Calculated properties

AlCu2Ag(100) (Pmmn), 8.6 Å thick / HSEsol (remark: doubtful: it includes the strain energy of another functional's geometry) / surface energy γ 1.37 J m-2
NiIrY2 (Amm2) / r²SCAN / volume 20.8 Å^3/atom
Sn2Ge3C (Cm), substitutional Ga impurity at the Ge site (Ga_Ge) (next to 1 Ge and 3 Sn), 1 out of 18 / r²SCAN / density of states N(E) averaged over approximately E_F ± 0.4 eV 0.089 states/eV per atom
K2RbI3(010) (Immm), 10.7 Å thick / HSE / electron affinity χ 1.44 eV
CuSrO4(001) (P-1), 12.2 Å thick / GGA-PBEsol / work function Φ 4.92 eV
Nb2TaN3 (Imm2), substitutional C impurity at the N site (C_N) (site 4 of 4), 1 out of 12 / GGA-PBEsol / density of states N(E) averaged over approximately E_F ± 0.4 eV 0.245 states/eV per atom
Nb2Ta4HfC7 (P-1), neutral Nb vacancy (V_Nb), calculated in a cell of 28 atoms / r2SCAN+SOC / density of states N(E) averaged over approximately E_F ± 0.4 eV 0.242 states/eV per atom
Ga5InSe5S (Cm) / LDA / CBM effective mass 0.11 mₑ
PbMnTeO6(11-20) (P312), 7.7 Å thick / HISS (remark: not the ground state) / maximum site-projected spin moment 2.768 μ_B
HfW2MoSi7As (Amm2), close pair / r2SCAN-L (remark: doubtful: it includes the strain energy of another functional's geometry) / energy change ΔE on forming the pair from isolated defects 0.003 eV
Hf2Ni2Si3 (P21/m), As substituting for Si (3-fold site), 1 in 12 / PET-MAD-S 1.6 (machine-learned potential) / ΔE_sub 0.75 eV
Pd3In2As (Cmc21), (100) surface, 11.6 Å film / r²SCAN (remark: doubtful: the cells may differ in a second way, such as a distortion that only some of them made, so their differences needn't come from the stated change) / work function Φ 4.33 eV
InAgTi(100) (C2/m), 7.1 Å thick / r²SCAN / work function Φ 4.13 eV
Au2TlRbI4(010) (I222), 12.8 Å thick / SCAN+rVV10 / electron affinity χ 3.20 eV
Ca4Se3(11-20) (R-3m), 10.3 Å thick / SG4 (remark: doubtful: it includes the strain energy of another functional's geometry) / surface energy γ 0.74 J m-2
MoNi2Si3 (Pmc21), Fe substituting for Mo, 1 in 4 / r2SCAN+rVV10 / density of states N(E) averaged over approximately E_F ± 0.4 eV 0.269 states/eV per atom / spin polarization around the Fermi energy 9.54 % / net spin magnetic moment per cell 1.944 μ_B / maximum site-projected spin moment 1.907 μ_B